DFT results

Co2AlSi (Fm-3m), (110) surface, 7.9 Å film
functional: BEEF-vdW
work function: 5.04 eV